First-principles data

Ba4PtSn11O16 [Pm], (001) surface / r2SCAN / surface energy: 0.38 J m⁻²
AgNb₃₁N₃₂(100) surface [Pm3̄m] / r2SCAN / surface energy: 0.99 J m⁻²